First-principles data

wurtzite zinc monosulfide (space group No. 186), substitutional selenium on the sulfur site (Se_S), 1 out of 18
functional: PBE
computed widest band gap in the vicinity of the Fermi level: 1.988 eV
computed ε(lowest unoccupied) − ε(highest occupied): 1.988 eV
expt.: undoped ZnS (2H, P63mc): band gap = 3.91 eV (2 K, gap at Gamma)

PdNiGeSi (space group No. 25)
functional: MACE-MPA-0 (machine-learned potential)
atomic volume: 13.8 Å³ per atom

wurtzite BP (space group P63mc), (10-10) surface, 16.5 Å film
functional: PBE+D3(BJ)
remark: doubtful: it includes the strain energy of another functional's geometry
specific surface energy: 1.92 J m⁻²

Li2NbBiO6 (space group No. 148)
functional: PBEsol
cell parameter a: 5.211 angstrom
lattice constant c: 14.31 angstrom
mass density: 6.095 g/cm³
mean nearest-neighbour distance: 1.972 angstrom
minimum interatomic distance: 1.954 angstrom

TaW2Mo2N5 (space group No. 187)
functional: PET-OMat-S (machine-learned potential)
formation energy from the elements: -0.47 eV/atom

Zn4S2SeTe (space group R3m), neutral Se vacancy, 32-atom cell, from the pure elements
functional: SevenNet-l3i5 (machine-learned potential)
ΔE_f: 3.41 eV

Mn2P2As3Cl3 (space group P31m), sheet, 1 layer
functional: rev-vdW-DF2
mean nearest-neighbour distance: 2.398 angstrom
thickness between the outermost atoms: 4.171 angstrom
cell parameter a: 6.511 angstrom

ordered Mg0.6Zn0.4O (space group No. 139)
functional: PBEsol
computed widest band gap in the vicinity of the Fermi level: 2.166 eV
computed ε(lowest unoccupied) − ε(highest occupied): 2.166 eV

4H-germanium, neutral vacancy (v_Ge) (site 1 of 2), relative to the pure elements, supercell of 32 atoms
functional: PBEsol
remark: doubtful: it includes the strain energy of another functional's geometry
ΔE_f: 2.40 eV

ZrTiCSe (space group No. 160), substitutional tellurium on the selenium site (Te_Se), 1 out of 7
functional: PBEsol
cell parameter a: 3.364 angstrom
lattice constant c: 18.34 angstrom
mean dopant-site bond length (CN = 6): 2.790 angstrom
ΔV_atom/V_atom: 1.768 %

HfZr2Se6 (space group No. 148), freestanding sheet, 2 ML
functional: r²SCAN+D3(BJ)
CBM depth below vacuum: 5.13 eV

HfSnS3Se (space group No. 156), neutral selenium self-interstitial (Se_i), relative to the pure elements, supercell of 24 atoms
functional: PET-OMat-S+D3(BJ) (machine-learned potential)
ΔE_f: 1.88 eV

ThAg2 (space group P6/mmm)
functional: r²SCAN+D3(BJ)
formation energy from the elements: -0.15 eV/atom

ordered Cd0.6Hg0.4S (space group No. 160)
functional: HSE06
computed widest band gap in the vicinity of the Fermi level: 1.235 eV
computed ε(lowest unoccupied) − ε(highest occupied): 1.235 eV

GaAl2Bi3 (space group No. 44), (010)-oriented surface, 20.2 Å thick
functional: PBEsol
CBM depth below vacuum: 4.16 eV

LuHf2Zr (space group No. 187)
functional: PBEsol
elastic Debye temperature θ_D: 251.1 K